compound & system & functional & remark & Co 2p3/2 core-level binding energy (CLBE, Fermi-level reference, aligned to one measured peak) [eV] \\
\hline
bare Co(0001) slab & surface Co atom (bonded to H and 9 Co; level with the adsorbate-free surface's top heavy atom; one of 3 alike) beside reacted AlHMe2 (split into CH3Al (on Co), H (on Co) and CH3 (on Co)), adsorption density 1.19 nm⁻² & r2SCAN ΔSCF on r2SCAN+rVV10 geometries & its lab check passed, but had no case like this; its calibration, in a metal, may not carry over; other products may be lower; about the mean of a spin-split line & 778.35 \\